Simulation summary

At the rev-vdW-DF2//r2SCAN+rVV10 level, the reaction O-H* + Hf(NEtMe)4 → O-Hf(NEtMe)3* + HNEtMe (Hf(NEtMe)4 = tetrakis(ethylmethylamido)hafnium) at a full inhibitor layer of ethanol (bound by EtOH + OH* → C2H5O* + H2O; 5.9 per nm²), less one molecule per cell, on a-HfO2 with an OH site density of 6.7 sites/nm² (simulation cell cross-section 1.19 nm²) (remark: not checked against measurements; one patch of a glass that a learned potential made) shows an E_TS − E(separated reactants) of 1.66 eV, a transition-state energy difference between the inhibited and uninhibited surfaces (inhibited − uninhibited, each at its best site) of 3.42 eV, a reaction energy to the adsorbed products, relative to the separated reactants of 0.82 eV and a reaction energy to the fully separated products, referenced to the separated reactants of 0.54 eV.